Simulation summary

According to r2SCAN+rVV10, the (10-14) SrCu2Ga surface [R-3m] has an E_vac − E_F of 3.25 eV.
According to PBEsol, La24Al7MoO48 [Cm] has an average volume per atom of 15.3 Å^3/atom.
At the r²SCAN level, the (103) Cu2PS4 surface [I-4] shows a specific surface energy of 0.41 J m⁻².
At the r²SCAN level, V64MoSi31C32 [P-6m2] shows a total magnetic moment per atom of 0.00 Bohr magnetons per atom.
At the r2SCAN+rVV10 level, La2Ni2Cd [P4/mbm] shows an average volume per atom of 21.9 Å^3/atom.
At the r2SCANh level, a neutral missing iron atom (V_{Fe}) in α-bismuth ferrite (under iron-rich conditions) shows a formation energy of 6.81 eV.
At the the study of a defect (r2SCAN+rVV10, against HSE06's band edges) level, the hydrogen interstitial (H_{i}) in C6N4 (tetracyanoethylene) [P21/c] shows a defect formation energy for a midgap Fermi level, minimized over the allowed atomic chemical potentials of 0.32 eV.
At the r²SCAN level, the (01-1) Mg7In8CrF40 surface [P-1] shows a specific surface energy of 0.46 J m⁻².
According to r²SCAN, the (111) surface of VFeAs2 [Pbcn] has an E_vac − E_F of 4.66 eV.
At the r2SCAN+rVV10 level, Zn3TeS2 [Cmc21] shows a formation enthalpy of -0.79 eV atom⁻¹.
At the vdW-DF3-opt2 level, PbSnS2 [Pmc21] shows a total magnetic moment per atom of 0.00 Bohr magnetons per atom.
At the r2SCAN+U level, ilmenite-type CuVO3 [R-3] shows a compression modulus of 147 GPa.